* tetragonal iron disilicide (space group P4/mmm): MVS DOS within ~0.2 eV of EF 0.410 states/eV per atom, average Fermi velocity 2.160 10⁵ m/s
* HfTi4N5 (space group Immm): rev-vdW-DF2 DOS within ~0.2 eV of EF 0.417 states/eV per atom
* tetragonal divanadium nitride (space group P4₂/mnm): SCAN DOS within ~0.2 eV of EF 0.849 states/eV per atom
* orthorhombic RhSn (space group Pnma), (100) in-plane biaxial strain of -2.4%: DFT (PBEsol) DOS within ~0.2 eV of EF 0.486 states/eV per atom, elastic strain energy 9.542 meV/atom, half-trace of the in-plane stress tensor (compression negative) -3.234 GPa
* monoclinic Bi₂RuTiO₆ (space group C2/m), at a pressure of 12 GPa: DFT (PBEsol) DOS within ~0.2 eV of EF 0.360 states/eV per atom
* CoN (space group F-43m): hybrid DFT (HSE06) DOS within ~0.2 eV of EF 0.580 states/eV per atom, average Fermi velocity 6.071 10⁵ m/s
* orthorhombic Ir₂NiCuAl₆ (space group Amm2), at a pressure of 10 GPa: DFT (PBEsol) DOS within ~0.2 eV of EF 0.320 states/eV per atom
* tetragonal Mn₇Ru (space group I4/mmm): MS-B86bl DOS within ~0.2 eV of EF 0.979 states/eV per atom, degree of spin polarisation around EF -10.93 %, largest on-site spin moment 2.816 μB
* tetragonal MnRhAu (space group P4/nmm): rMS-RPBEl DOS within ~0.2 eV of EF 0.590 states/eV per atom, degree of spin polarisation around EF 20.30 %, largest on-site spin moment 3.798 μB
* cubic metallic rhodium (space group Fm-3m): r2SCAN+SOC DOS within ~0.2 eV of EF 1.254 states/eV per atom
* tetragonal WZnAl₂ (space group I4/mmm): hybrid DFT (HSE06) DOS within ~0.2 eV of EF 0.048 states/eV per atom
* tetragonal LiBa₂RuO₆ (space group I4/mmm), lattice fixed to that of LiSr₂RuO₆: WC DOS within ~0.2 eV of EF 0.483 states/eV per atom
* hexagonal Hf₄AuGeC₂ (space group P-6m2), (0001) in-plane biaxial strain of -1.5%: DFT (PBEsol) DOS within ~0.2 eV of EF 0.463 states/eV per atom, elastic strain energy 7.426 meV/atom, half-trace of the in-plane stress tensor (compression negative) -4.995 GPa
* tetragonal LaFe₂CoC (space group P4/mmm): hybrid DFT (HSE06) (remark: doubtful: the cell isn't fully relaxed) DOS within ~0.2 eV of EF 0.211 states/eV per atom, degree of spin polarisation around EF -60.15 %, elastic stiffness coefficient c11 159.7 GPa, elastic stiffness coefficient c12 147.9 GPa, elastic stiffness coefficient c13 74.52 GPa, elastic stiffness coefficient c33 129.7 GPa
* Be4OsGe (space group F-43m): DFT-LDA DOS within ~0.2 eV of EF 0.177 states/eV per atom
* GeTl2S4 (space group C2/m): MS2 DOS within ~0.2 eV of EF 0.143 states/eV per atom
* monoclinic TiNb₄ (space group C2/m), [100] axis strained uniaxially by -1.6%: DFT-LDA DOS within ~0.2 eV of EF 1.551 states/eV per atom
* cubic DyLi₂Pb (space group Fm-3m): DFT (r2SCAN) DOS within ~0.2 eV of EF 1.933 states/eV per atom, average Fermi velocity 0.674 10⁵ m/s, degree of spin polarisation around EF -84.43 %, largest on-site spin moment 4.355 μB
* orthorhombic CoPtAgCu (space group Pmm2): HSE12s DOS within ~0.2 eV of EF 0.300 states/eV per atom, degree of spin polarisation around EF -25.64 %, largest on-site spin moment 2.759 μB
* orthorhombic Ru₅Ge (space group Cmmm), lattice fixed to that of Ni₅Ge: DFT (r2SCAN) DOS within ~0.2 eV of EF 0.823 states/eV per atom
* monoclinic TiNbPd₄ (space group C2/m): HLE17 DOS within ~0.2 eV of EF 0.808 states/eV per atom
* cubic LuRu (space group Pm-3m), lattice fixed to that of ScRu: DFT (r2SCAN) DOS within ~0.2 eV of EF 0.705 states/eV per atom, average Fermi velocity 6.599 10⁵ m/s, Hill shear modulus 83.40 GPa, E_Hill 221.3 GPa, elastic stiffness coefficient c11 337.9 GPa, elastic stiffness coefficient c12 150.4 GPa
* rock-salt yttrium monocarbide: r2SCAN+SOC DOS within ~0.2 eV of EF 0.796 states/eV per atom, average Fermi velocity 5.563 10⁵ m/s, total energy with respect to the Cmcm structure -52.81 meV/atom
* trigonal Ti₃VPt₂Si₃ (space group P3m1): DFT-LDA (remark: doubtful: the average over energy may be far from the value at the Fermi level itself, and can even change the other way) DOS within ~0.2 eV of EF 0.752 states/eV per atom
* rhombohedral Y₂IrPd₃ (space group R-3m), at a pressure of 12 GPa: BEEF-vdW DOS within ~0.2 eV of EF 0.709 states/eV per atom
* rhombohedral Te₃As₄ (space group R-3m), (0001) in-plane biaxial strain of +2.4%: rev-vdW-DF2 DOS within ~0.2 eV of EF 0.105 states/eV per atom, elastic strain energy 8.488 meV/atom, half-trace of the in-plane stress tensor (compression negative) 2.148 GPa
* hexagonal CeMn₃B₂ (space group P6/mmm): DFT (PBEsol) DOS within ~0.2 eV of EF 1.053 states/eV per atom, degree of spin polarisation around EF -58.35 %, largest on-site spin moment 1.446 μB
* hexagonal Co₄Ni₃Pd (space group P-6m2): PBEsol+SOC DOS within ~0.2 eV of EF 1.038 states/eV per atom, largest on-site spin moment 1.701 μB, largest orbital moment magnitude on any atom 0.069 μB
* hexagonal AgSn (space group P6/mmm): SCAN+rVV10 (remark: doubtful) DOS within ~0.2 eV of EF 0.404 states/eV per atom
* cubic IrMgIn₃ (space group Pm-3m): GW (G₀W₀@PBEsol) DOS within ~0.2 eV of EF 0.382 states/eV per atom
* monoclinic Cr₂Ir (space group C2/m): DFT (PBEsol) DOS within ~0.2 eV of EF 0.952 states/eV per atom
* tetragonal RhNi₄ (space group I4/mmm), (001) in-plane biaxial strain of -1%: rVV10 DOS within ~0.2 eV of EF 1.557 states/eV per atom, degree of spin polarisation around EF -61.55 %, largest on-site spin moment 0.738 μB, M_orb for the most magnetic atomic species 0.058 μB, elastic strain energy 1.731 meV/atom, half-trace of the in-plane stress tensor (compression negative) -2.569 GPa